Simulation summary

* CoGe2 (No. 64), -1.5% biaxial strain in the (100) plane: PBEsol lowest optical phonon at the zone centre (negative if imaginary) 116.7 cm⁻¹
* BaZn2Pb3S6 (C2/m): LDA (remark: doubtful: it includes the strain energy of another functional's geometry) energy of formation -0.75 eV per atom